Crystal  Symmetry  System  Theory  Result
GaBP2  R3m  (0001) in-plane biaxial strain of +1.6%  PBE+D3  hole mass (harmonic mean over directions) 0.250 m_e; energy relative to the unstrained cell 5.764 meV/atom; mean in-plane stress, positive in tension 3.501 GPa
ordered Hf0.5Zr0.5O2  Pc  P = 2.5 GPa  PBE  hole mass (harmonic mean over directions) 2.366 m_e
Bi4NO4Br  C2/m  -  LDA  hole mass (harmonic mean over directions) 0.838 m_e
Al2LuScO6  I-42m  -  PBE  hole mass (harmonic mean over directions) 1.157 m_e